DFT results

formula & space group & functional & remark & E$_f$ [eV per atom] \\
\hline
Ba$_2$ThCu$_2$Se$_5$ & C2/m, no. 12 & MS-B86bl & doubtful: it includes the strain energy of another functional's geometry & -1.44 \\